## Mg-on-In substitutional defect near the amorphous HfO₂/amorphous In₂O₃ heterointerface, at a depth of 3.0 Å in amorphous In₂O₃ from interface 1
DFT (r2SCAN) results
remark: one site in one model; a metastable level in HSE06; the glass itself may hold the carrier; the same calculation in HSE06 missed its lab check
transition level above valence band of amorphous In2O3 (0/-1): 0.26 eV